First-principles data

## free-standing (110)-cut membrane of rutile-structured GeO₂ (P42/mnm) comprising 6 cationic layers, 2 Al_Ge and 1 V_O in a bare 2×1 cell of 36 Å², dopants in the first subsurface cation layer
r2SCAN+rVV10 results
remark: not checked against measurements
ECN_av(Al): 5.9
average Al bond length: 1.893 Å
mean Al Bader charge: 2.53 e
minimum Al–Al separation: 2.86 Å
distance from the O vacancy to the nearest Al atom: 3.96 Å
bond-vector change averaged over bonds far from the dopants: 0.02 Å

## a free-standing (0001) film of 6 cation layers cut from hexagonal (P-3m1) La2O3, indexed on a 3.9 × 3.9 × 6.1 Å cell, 2×2 cell, bare, doped with 1 Al for La per 53 Å² cell, dopants in the outermost cation layer
r2SCAN+rVV10 results
remark: not checked against measurements; includes a lasting rearrangement of the host
ECN_av(Al): 4.0
average Al bond length: 1.806 Å
mean Al Bader charge: 2.46 e
bond-vector change averaged over bonds far from the dopants: 0.03 Å